[PET-MAD] TiP2 (space group I4/mcm), (110) surface: transition-state energy ETS for dissociative adsorption of H2O (ML force field for both relaxation and energies) = -0.07 eV, non-dissociative H2O adsorption energy for structures optimised and evaluated with a machine-learning interatomic potential = -0.54 eV, E_ads(dissociated H2O, adjacent fragments, MLIP//MLIP) = -0.74 eV